Calculated properties

formula, space group, method, remark, energy relative to the R-3m structure [meV/atom]
Mg3ZnO4, Cmmm, r2SCAN meta-GGA, doubtful: it includes the strain energy of another functional's geometry, -2.17
TiS, P63/mmc, MACE-MPA-0 (machine-learned potential), -, -77.18
SnGe, P63mc, PET-OMAD-S (machine-learned potential), -, -65.19
GaP, P63/mmc, PET-MAD-S 1.6 (machine-learned potential), -, 404.6
InGaN2, #122, GFN1-xTB (tight binding), -, -263.8